Crystal; Symmetry; Theory; Elastic shear modulus [GPa]; Tensile modulus [GPa]
Hf₇Nb₄₂Ge₂₃; No. 6; r²SCAN; 90; 232
TiNbC₂; No. 166; r²SCAN; 210; 507
MgSb₂; No. 71; r²SCAN+rVV10; 27; 69
Sr4As2O; I4/mmm; r²SCAN; 36; 87
Ra₄RuO₆; No. 139; r²SCAN; 41; 105
In4Al5Sb9; I-4m2; r²SCAN+rVV10; 27; 70
Cu2Ge2Se3; I213; r²SCAN+rVV10; 13; 36
CuTaF₆; No. 148; r²SCAN; 9; 23
ilmenite-type magnesium metastannate; -; r²SCAN; 85; 216
Ti₃Ru₆AlSi₂; No. 70; r²SCAN; 128; 329
Ta₂Ir₂AlSb; No. 122; PBEsol; 83; 219
Ag7MgAl7RuF32; P1; r²SCAN; 34; 88